In2GaAlSe6 in R3 by DFT (LDA) (remark: doubtful: it includes the strain energy of another functional's geometry) -> formation enthalpy -0.5 eV/atom
LiZr4N4Cl4 in R-3m, (0001) plane strained biaxially by +0.75% by PBE+D3(BJ) -> mean atomic volume 17 Å³ per atom
Ba2ScTaO6 in P4/mmm by SevenNet-l3i5 (machine-learned potential) -> mean atomic volume 14 Å³ per atom
thorium dodecaboride in Fm-3m, (111) plane strained biaxially by +2.4% by CHGNet 0.3.0 (machine-learned potential) -> strain energy Es 7.906 meV per atom, average in-plane stress (tensile positive) 6.449 GPa
MgHgSeTe in P3m1 by DFT (LDA) (remark: doubtful: it includes the strain energy of another functional's geometry) -> formation enthalpy -0.5 eV/atom
elemental selenium in P3121, (0001) plane strained biaxially by +4.5% by PET-OMAD-S+D3(BJ) (machine-learned potential) -> strain energy Es 10.33 meV per atom, average in-plane stress (tensile positive) 1.519 GPa
zinc-blende indium(III) phosphide in F-43m, +2% uniaxial strain parallel to [111] by WC -> computed E_gap 0.4 eV; vs observed: unstrained InP (zincblende, F-43m): band gap = 1.34 eV (300 K, direct)
InAlAsP in Pmm2, +1% uniaxial strain parallel to [100] by DFT-PBE -> longest As–X distance (X = first-shell neighbor) 2.640 Å, strain averaged over the two transverse directions -0.260 %
Al5As2Sb3 in I-4m2 by mBJ -> hole eff. mass (directional harmonic avg.) 0.254 m_e
LiRuN in P63mc, +2.4% biaxial strain in the (0001) plane by SevenNet-0 (machine-learned potential) (remark: without LO-TO splitting) -> highest-frequency Γ mode without LO–TO splitting 405 cm⁻¹
Rb5AuSe3 in P-62m by revPBE+D3(BJ) -> computed E_gap 0.8 eV
TiGeSi in C2/c, (001) plane strained biaxially by +0.8% by PET-MAD-S 1.6 (machine-learned potential) -> mean atomic volume 15 Å³ per atom
Mg4SeTe3 in Cm, under biaxial strain of +3% in the (001) plane, other dimensions fixed by DFT-PBE -> computed min. direct gap 1.807 eV
dirubidium tungstate in Fd-3m by PET-OMat-S (machine-learned potential) -> Voigt–Reuss–Hill shear modulus 17.56 GPa, Hill Young's modulus EH 44.70 GPa, stiffness matrix element C11 64.11 GPa, stiffness matrix element C12 17.15 GPa, stiffness matrix element C44 14.44 GPa
zinc-blende tin monocarbide by SevenNet-0 (machine-learned potential) -> mean atomic volume 16 Å³ per atom
zinc-blende cuprous chloride, initialized in the R3m phase by GFN1-xTB (tight binding) -> energy difference ΔE with respect to the wurtzite phase -5.03 meV per atom